First-principles data

DFT-PBEsol predicts that B2 MnPd (space group Pm-3m) ([001] axis strained uniaxially by +1%) (remark: doubtful) has a near-Fermi-level density of states (DOS, window half-width ≈ 0.4 eV) of 0.586 states/eV per atom.
DFT-PBE predicts that ZrTiTaN<sub>3</sub> (space group P-3m1) (P-3m1-type order, 0% pairs of dissimilar atoms) has a near-Fermi-level density of states (DOS, window half-width ≈ 0.4 eV) of 0.399 states/eV per atom.
DFT (LDA) gives Ta<sub>2</sub>Nb<sub>2</sub>TiWN<sub>6</sub> (space group P-6) a near-Fermi-level density of states (DOS, window half-width ≈ 0.4 eV) of 0.147 states/eV per atom.
DFT-PBEsol gives rhombohedral bismuth (space group R-3m) (remark: doubtful) a near-Fermi-level density of states (DOS, window half-width ≈ 0.4 eV) of 0.209 states/eV per atom.
LAK predicts that NiCu (space group Pmma) (remark: doubtful) has a near-Fermi-level density of states (DOS, window half-width ≈ 0.4 eV) of 0.978 states/eV per atom.
LAK gives HfTaN (space group Pm) (Pm-type order, 50% pairs of dissimilar atoms) a near-Fermi-level density of states (DOS, window half-width ≈ 0.4 eV) of 0.284 states/eV per atom.
DFT-PBEsol gives GeBiSbTe4 (space group C2/m, no. 12) (-0.5% (010) biaxial strain) (remark: doubtful: the average over energy may be far from the value at the Fermi level itself, and can even change the other way) a near-Fermi-level density of states (DOS, window half-width ≈ 0.4 eV) of 0.440 states/eV per atom.
optB88-vdW predicts that ordered W<sub>0.5</sub>Mo<sub>0.5</sub>Te<sub>2</sub> (space group P2<sub>1</sub>/m) (shear strain of +2.25% between the [100] and [010] directions) has a near-Fermi-level density of states (DOS, window half-width ≈ 0.4 eV) of 0.328 states/eV per atom.
DFT-r2SCAN gives NbMo<sub>3</sub>N<sub>4</sub> (space group C2/m) (-1% isotropic strain within the (010) plane) a near-Fermi-level density of states (DOS, window half-width ≈ 0.4 eV) of 0.428 states/eV per atom.
r2SCAN+rVV10 predicts that GeSi5C5Sn (space group P3m1) has a near-Fermi-level density of states (DOS, window half-width ≈ 0.4 eV) of 0.133 states/eV per atom.
DFT-PBEsol gives FeAu<sub>7</sub> (space group I4/mmm) ([110] axis strained uniaxially by +2%) a near-Fermi-level density of states (DOS, window half-width ≈ 0.4 eV) of 0.719 states/eV per atom, a highest spin magnetic moment among all atomic sites of 3.128 μB, an E(ε) − E(0) of 0.935 meV atom⁻¹ and a uniaxial stress (+ tensile, − compressive) of 0.401 GPa.
DFT (LDA) gives HfZr<sub>2</sub>TiSe<sub>8</sub> (space group R3m) a near-Fermi-level density of states (DOS, window half-width ≈ 0.4 eV) of 0.417 states/eV per atom.
DFT-PBEsol gives LiCuTi<sub>4</sub>S<sub>8</sub> (space group F-43m) (remark: doubtful) a near-Fermi-level density of states (DOS, window half-width ≈ 0.4 eV) of 0.465 states/eV per atom.
DFT-PBEsol predicts that Si<sub>2</sub>CGe (space group P3m1) (-0.5% isotropic strain within the (0001) plane) has a near-Fermi-level density of states (DOS, window half-width ≈ 0.4 eV) of 0.236 states/eV per atom, an E(ε) − E(0) of 0.542 meV atom⁻¹ and an avg. in-plane stress (+ = tension) of -0.750 GPa.
DFT-PBE gives MoSiC<sub>2</sub> (space group Amm2) (Pm-type order, 67% pairs of dissimilar atoms) a near-Fermi-level density of states (DOS, window half-width ≈ 0.4 eV) of 0.654 states/eV per atom and a configurational energy (R3m ordering taken as zero) of 132.1 meV atom⁻¹.
DFT-r2SCAN predicts that HfTiTa<sub>2</sub>Si<sub>8</sub> (space group Pm) (-1.2% isotropic strain within the (001) plane) has a near-Fermi-level density of states (DOS, window half-width ≈ 0.4 eV) of 0.377 states/eV per atom, an E(ε) − E(0) of 4.697 meV atom⁻¹ and an avg. in-plane stress (+ = tension) of -4.328 GPa.
DFT-PBEsol predicts that Zr<sub>4</sub>SiC (space group Imma) has a near-Fermi-level density of states (DOS, window half-width ≈ 0.4 eV) of 0.655 states/eV per atom.
revPBE gives WTi<sub>3</sub>Se<sub>2</sub>Te<sub>6</sub> (space group P3m1) a near-Fermi-level density of states (DOS, window half-width ≈ 0.4 eV) of 0.564 states/eV per atom.
rev-vdW-DF2 gives NbW<sub>2</sub>MoSe<sub>8</sub> (space group Pmm2) ([001] axis strained uniaxially by +1%) (remark: doubtful: the average over energy may be far from the value at the Fermi level itself, and can even change the other way) a near-Fermi-level density of states (DOS, window half-width ≈ 0.4 eV) of 0.268 states/eV per atom.
AM05 gives NiCo<sub>2</sub>CuAl<sub>2</sub> (space group P-4m2) a near-Fermi-level density of states (DOS, window half-width ≈ 0.4 eV) of 1.276 states/eV per atom, a spin polarisation near the Fermi level of -11.65 % and a highest spin magnetic moment among all atomic sites of 1.684 μB.
PW91 gives eta-Fe<sub>5</sub>Si<sub>3</sub> (+1% isotropic strain within the (0001) plane) a near-Fermi-level density of states (DOS, window half-width ≈ 0.4 eV) of 0.916 states/eV per atom, a spin polarisation near the Fermi level of -40.94 % and a highest spin magnetic moment among all atomic sites of 1.753 μB. In the lab, unstrained Fe5Si3 (D8_8 (Mn5Si3 type), P63/mcm) shows an ordered moment of 1.05 μB (for Fe, 0 K, 4d site).
DFT (LDA) gives Ca4Mg7Zn (space group Amm2) (+1% biaxial strain in the (001) plane) a near-Fermi-level density of states (DOS, window half-width ≈ 0.4 eV) of 0.657 states/eV per atom and an avg. in-plane stress (+ = tension) of 0.753 GPa.
DFT-PBE gives orthorhombic TiNiSi (space group Pnma) a near-Fermi-level density of states (DOS, window half-width ≈ 0.4 eV) of 0.559 states/eV per atom.
DFT-r2SCAN predicts that Na<sub>2</sub>OsSe<sub>4</sub> (space group P-62m) has a near-Fermi-level density of states (DOS, window half-width ≈ 0.4 eV) of 0.622 states/eV per atom.
PW91 predicts that Lu<sub>2</sub>FeGa<sub>8</sub> (space group P4/mmm) has a near-Fermi-level density of states (DOS, window half-width ≈ 0.4 eV) of 0.413 states/eV per atom.
TPSS predicts that CaMgPt<sub>6</sub>O<sub>8</sub> (space group Pm-3) has a near-Fermi-level density of states (DOS, window half-width ≈ 0.4 eV) of 0.211 states/eV per atom.
MS2 predicts that ScVNb<sub>2</sub>O<sub>8</sub> (space group C222) (in the unit cell of ScAlNb<sub>2</sub>O<sub>8</sub>) has a near-Fermi-level density of states (DOS, window half-width ≈ 0.4 eV) of 0.203 states/eV per atom, a spin polarisation near the Fermi level of 83.04 % and a highest spin magnetic moment among all atomic sites of 1.695 μB.
DFT-PBEsol predicts that TaWN<sub>2</sub> (space group P3m1) has a near-Fermi-level density of states (DOS, window half-width ≈ 0.4 eV) of 0.375 states/eV per atom.
DFT-PBE gives Sr2Pd5Cd5 (space group P-6m2) (-1.2% biaxial strain in the (0001) plane) a near-Fermi-level density of states (DOS, window half-width ≈ 0.4 eV) of 0.410 states/eV per atom, an E(ε) − E(0) of 2.572 meV atom⁻¹ and an avg. in-plane stress (+ = tension) of -1.481 GPa.
DFT-PBE predicts that MgNiCr4O8 (space group F-43m) (+3.6% biaxial strain in the (111) plane) (remark: doubtful) has a near-Fermi-level density of states (DOS, window half-width ≈ 0.4 eV) of 0.515 states/eV per atom and a spin polarisation near the Fermi level of 12.09 %.
MS2 gives NbSiC<sub>2</sub> (space group P3m1) ([0001] axis strained uniaxially by -2.4%) a near-Fermi-level density of states (DOS, window half-width ≈ 0.4 eV) of 0.205 states/eV per atom.
optB86b-vdW gives Pt<sub>2</sub>CoCu<sub>9</sub> (space group P4/mmm) a near-Fermi-level density of states (DOS, window half-width ≈ 0.4 eV) of 0.622 states/eV per atom, a spin polarisation near the Fermi level of -40.55 % and a highest spin magnetic moment among all atomic sites of 1.392 μB.